Calculated properties

## alpha-quartz SiO$_2$, Re$_{\mathrm{Si}}$ defect, charge 0, spin 1/2, about C2 symmetry, nucleus: Si with 4 O at 1.60 to 1.63 Å, 3.13 Å from the atom with the most spin, mean of 2 alike
HSE06 hybrid DFT results
integrated spin magnetization in the atom's Voronoi volume: 0.004 electrons
spin-up minus spin-down p occupation in the atom's PAW sphere: 0.001 electrons
d-orbital spin population in the atom's PAW sphere: 0.002 electrons

## cubic (zinc-blende) ZnS(110) with a 1:1 H$_2$S:top-layer Zn ratio, one third of the H$_2$S split to SH + H, adsorbed product of the step S-H* + AlMe3 → S-AlMe2* + CH4, adsorbed at a surface density of 0.82 × 10¹⁴ per cm²
r²SCAN on r²SCAN+rVV10 geometries results
remark: the surface is metastable, as it has a lower form; the product may have lower forms
vacuum-level shift upon adsorption (vs. the adsorbate-free surface): 0.13 eV

## monoclinic (P21/c) ZrO2 with Al on 12.5% of the cation sites and compensating vacancies on 3.12% of the O sites, with the dopants filling adjacent cation planes in turn, normal to the polar phase's c axis, stress-free, Zr28Al4O62 cell
DFT-LDA results
average low-frequency dielectric constant at constant strain: 18.6
smallest principal component of the clamped static dielectric tensor: 16.0
intermediate principal clamped static permittivity ε^S: 18.4
largest principal static ε$_r$ at constant strain: 21.4

## single H adatom on the Mo(100) surface
r²SCAN+rVV10 results
remark: not checked against measurements; the slab's magnetism may be an artefact
E$_{ad}$, free-atom reference (negative for exothermic adsorption): -3.185 eV

## vertical heterostructure of one ZrSe$_2$ monolayer on one polar α-In$_2$Se$_3$-type Ga$_2$Se$_3$ monolayer, 1×1-on-1×1 interface, polar layer strained to the common lattice, its dipole toward ZrSe$_2$ relative to its dipole pointing away
rev-vdW-DF2 results
remark: not checked against measurements; rough, as the gap is nearly or fully closed; sensitive to the choice of valence shells
area-normalized energy change: 0.66 meV/Å²

## bare Ru(0001), band of the bend of OH bonded to three Ru (mixed with the antisymmetric Ru-O stretch of OH bonded to three Ru; 2 modes per cell) at the reacting site after the step H2O → OH* + H* (H2O dissociates at a bond to H), 1.0 nm² cell
rev-vdW-DF2 results
remark: such values missed their lab check in r2SCAN+rVV10; the product may have lower forms
intensity-weighted band center in the harmonic approximation: 464 1/cm

## diamond-cubic Ge (Fd-3m), B on Ge's site next to S on Ge's site, at the measured lattice, charge 0, spin 1/2, about Cs symmetry, nucleus: S with 1 B at 2.01 Å and 2 Ge at 2.46 Å, part of the defect, 2.96 Å from the atom with the most spin
r²SCAN on HSE06 geometries results
remark: the isotropic part lacks core polarization
³³S Fermi contact hyperfine coupling: 114 MHz
dipolar part T of the ³³S hyperfine tensor (A∥ = A$_{iso}$ + 2T): 9.67 MHz

## reaction Sc(MeCp)3(g) + SiHCl3(g) → ScSi(s) + 3 cyclo[C(CH2)CHCHCHCH](g) + 1/2 H2(g) + 3 HCl(g)
rev-vdW-DF2 results
remark: this method missed its lab check, putting depositions too far uphill
electronic reaction energy ΔE$_r$: 7.80 eV
reaction free energy ΔG(T = 200 °C, p$_i$ = 1 bar for each gas): 4.20 eV
reaction free energy ΔG(T = 300 °C, p$_i$ = 1 bar for each gas): 3.55 eV
reaction free energy ΔG(T = 400 °C, p$_i$ = 1 bar for each gas): 2.91 eV